DFT results

## bilayer with SrFI on top of SnS
r²SCAN+rVV10 with HSE06 band edges results
electron barrier from the lower sheet into the upper: 1.08 eV

## Fm-3m CoSi2(111) on Pnma InSbS3(001)
r²SCAN+rVV10 results
shortest distance across: 2.18 Å
interface dipole: 0.0509 eV

## MgTa/amorphous HfO2 stack
r²SCAN with HSE06 band edges results
remark: a learned potential made the glass; doubtful
hole barrier: 4.63 eV

## ZnAuLa2Ge2 (Pmm2)
r²SCAN results
density: 7.99 g/cm³
energy above competing phases: 25 meV/atom
cohesive energy: 4.28 eV/atom
states at Fermi level: 0.53 per eV per atom